First-principles data

Within r2SCAN, anatase TiO2 (I41/amd) with Zr on 6.25% of the Ti sites (1.8×10²¹ cm⁻³) (periodic array of neutral dopants, at the undoped r2SCAN lattice, site symmetry -42m) (remark: not checked against measurements) is found to have an average first-shell distance around zirconium of 2.049 Å, a d_min(Zr–NN) of 2.017 Å, a longest Zr nearest-neighbor bond length of 2.113 Å, a distance of Zr from the ideal lattice position of 0.00 Å and an average first-shell distance around the replaced atom in the undoped lattice of 1.951 Å.